Calculated properties

Formula & Space group & System & Method & γ$_{surf}$ [J m⁻²] \\
\hline
Nb$_2$VAu$_2$ (001) & I4/mmm, #139 & film thickness 15.2 Å & r2SCAN+SOC & 1.58 \\